clean Mo(110), dicarbonyl(methylcyclopentadienyl)(nitrosyl)molybdenum adsorbed on a full inhibitor layer of aniline (bound by aniline → C6H6N* + ½ H2; 2.6 per nm²), supercell area 1.54 nm², p_gas = 10 Pa; transition-state theory on rev-vdW-DF2//r2SCAN+rVV10 (remark: not checked against measurements; with estimated vibrations); log₁₀ of the equilibrium fractional surface coverage of the undissociated molecule at 250 °C, reactions excluded: -8.9
aminated monoclinic HfO2(001) with 3.8 × 10¹⁴ cm⁻² bridging NH2 and 3.8 × 10¹⁴ cm⁻² bridging OH, Mo(CO)6 adsorbed, supercell area 1.06 nm², p_gas = 10 Pa; transition-state theory on HSE06-D3(BJ)//r2SCAN+rVV10 (remark: not checked against measurements; the slab has a lower form); log₁₀ of the equilibrium fractional surface coverage of the undissociated molecule at 250 °C, reactions excluded: -6.5
amorphous Al2O3 surface bearing 7.2 OH groups per nm², trimethylindium adsorbed on a full inhibitor layer of aniline (bound by aniline + OH* → C6H6N* + H2O; 4.5 per nm²), supercell area 1.11 nm², p_gas = 10 Pa; transition-state theory on optB88-vdW//r2SCAN+rVV10 (remark: not checked against measurements; one patch of a glass that a learned potential made; the slab has a lower form; with estimated vibrations); log₁₀ of the equilibrium fractional surface coverage of the undissociated molecule at 250 °C, reactions excluded: -7.8
wurtzite CoO(0001) with 5.7 bridging OH per nm² (a model of native cobalt oxide), bis(ethylcyclopentadienyl)ruthenium adsorbed on a full inhibitor layer of 3-hexyne (bound by hexyne + H* → C6H11*; 2.8 per nm²), supercell area 1.40 nm², p_gas = 10 Pa; transition-state theory on HSE06-D3(BJ)//r2SCAN+rVV10 (remark: not checked against measurements; with estimated vibrations); log₁₀ of the equilibrium fractional surface coverage of the undissociated molecule at 250 °C, reactions excluded: -8.9
clean Ru(0001), bis(ethylcyclopentadienyl)ruthenium adsorbed on a full inhibitor layer of benzoic acid (bound by PhCOOH → C7H5O2* + ½ H2; 1.9 per nm²), less one molecule per cell,, supercell area 1.57 nm², p_gas = 10 Pa; transition-state theory on rev-vdW-DF2//r2SCAN+rVV10 (remark: not checked against measurements; the inhibitors move aside, over an unknown barrier; with estimated vibrations); log₁₀ of the equilibrium fractional surface coverage of the undissociated molecule at 250 °C, reactions excluded: 0.0
methylated amorphous SiO2 (a model of SiOCH), with 2.8 Si-CH3 and 1.4 OH per nm², (1,3-cyclohexadiene)(methylcyclopentadienyl)iridium adsorbed on a full inhibitor layer of (dimethylamino)trimethylsilane (bound by SiMe3(NMe2) + H* → SiC3H9* + C2H7N; 0.7 per nm²), 1.45 nm² cell, gas at 10 Pa; transition-state theory on r2SCAN+rVV10 (remark: not checked against measurements; one patch of a glass that a learned potential made; the slab may have a lower form; with estimated vibrations); log₁₀ of the equilibrium fractional surface coverage of the undissociated molecule at 250 °C, reactions excluded: -8.9
model ruthenium native oxide, disordered RuO2 on Ru(0001), OH density 3.8 per nm², tricarbonyl(trimethylenemethane)ruthenium adsorbed on a full inhibitor layer of pyridine (bound by pyridine → pyridine*; 1.9 per nm²), supercell area 1.57 nm², p_gas = 10 Pa; transition-state theory on r2SCAN+rVV10 (remark: not checked against measurements; one patch of a glass that a learned potential made; the reference layer relaxed to a lower form; with estimated vibrations); log₁₀ of the equilibrium fractional surface coverage of the undissociated molecule at 250 °C, reactions excluded: -4.0
bare Cu(100), tricarbonyl(trimethylenemethane)ruthenium adsorbed, 1.01 nm² cell, gas at 10 Pa; transition-state theory on optB88-vdW//r2SCAN+rVV10 (remark: not checked against measurements; the adsorbed molecule has a nearly broken bond); log₁₀ of the equilibrium fractional surface coverage of the undissociated molecule at 250 °C, reactions excluded: -0.3
AlN(0001), with NH2 on three in four of the top Al atoms and NH3 on the rest, carrying the product of Ru(chd)(CO)3 → Ru(chd)(CO)2* + CO, H2 adsorbed, 1.00 nm² cell, gas at 10 Pa; transition-state theory on HSE06-D3(BJ)//r2SCAN+rVV10 (remark: not checked against measurements; the polar slab has an unscreened field); log₁₀ of the equilibrium fractional surface coverage of the undissociated molecule at 250 °C, reactions excluded: -8.8
hydroxylated hexagonal La2O3(0001), with 10.0 OH per nm², HfCl4 adsorbed on a full inhibitor layer of butanethiol (bound by BuSH + OH* → C4H9S* + H2O; 5.8 per nm²), 1.20 nm² cell, gas at 10 Pa; transition-state theory on ωB97M-V//r2SCAN+rVV10 (remark: not checked against measurements; the slab has a lower form; the surface has many forms, and lower ones may exist; with estimated vibrations); log₁₀ of the equilibrium fractional surface coverage of the undissociated molecule at 250 °C, reactions excluded: -9.7
bare Si-Co-Si-terminated CoSi2(111) surface, MoCl5 adsorbed on a full inhibitor layer of butanethiol (bound by BuSH → C4H9S* + H*; 3.6 per nm²), less one molecule per cell,, supercell area 1.10 nm², p_gas = 10 Pa; transition-state theory on optB88-vdW//r2SCAN+rVV10 (remark: not checked against measurements; with estimated vibrations); log₁₀ of the equilibrium fractional surface coverage of the undissociated molecule at 400 °C, reactions excluded: -0.1
bare WC(0001), ending in W, HfCl4 adsorbed on a full inhibitor layer of (dimethylamino)trimethylsilane (bound by SiMe3(NMe2) → SiC4H12N* + CH3*; 1.1 per nm²), 0.88 nm² cell, gas at 10 Pa; transition-state theory on r2SCAN+rVV10 (remark: not checked against measurements; with estimated vibrations); log₁₀ of the equilibrium fractional surface coverage of the undissociated molecule at 250 °C, reactions excluded: 0.0